First-principles data

Q: What does PET-OMat-S (machine-learned potential) give for CaMn2C2 [Fddd]?
A: The elastic Debye temperature is 568.2 K.

Task: estimate the PET-OMat-S (machine-learned potential) result for Co12Ni3Pd [P-6m2].
Answer: elastic Debye temperature 464.8 K

Q: What does PET-OMat-S+D3(BJ) (machine-learned potential) give for MgCuAgTiS4 [I-4]?
A: The elastic Debye temperature is 235.2 K.

Q: What does PET-MAD-S 1.6 (machine-learned potential) give for Pb2HgSnSe4 [P2/m]?
A: The elastic Debye temperature is 172.0 K.